{"compound": "Sr2PtH6", "space_group": "Cmce", "method": "DFT-r2SCAN", "E_form [eV per atom]": -0.67}
{"compound": "Ir2LaB2C", "space_group": "#139", "method": "DFT-r2SCAN", "E_form [eV per atom]": -0.64}
{"compound": "Hg2GeO4", "space_group": "C2/c", "method": "r²SCAN+rVV10", "E_form [eV per atom]": -1.02}
{"compound": "1T-SnSe2", "method": "r²SCAN+rVV10", "E_form [eV per atom]": -0.44, "measured": "formation enthalpy = -124.7 kJ/mol (298 K)"}